Calculated properties

According to r2SCAN+SOC, Zn replacing Pd (site 1 of 4) in TaPd9Sb2 in No. 123 (with 5.56% zinc) has an average DOS within approximately ±0.4 eV of the Fermi level of 0.567 states/eV per atom.
According to DFT-HSE06, a neutral Rh vacancy in ScHfRhZn in F-43m (32-atom cell) has an average DOS within approximately ±0.4 eV of the Fermi level of 0.473 states/eV per atom.